At the RPBE//rev-vdW-DF2 level, the reaction H2* → 2 H* on Si/Ti-terminated C54-TiSi2(131) (axes a < b < c) shows a reaction barrier measured from the adsorbed reactant of 0.48 eV and a transition-state level on the energy profile, with the gas-phase reactant as zero of 0.30 eV.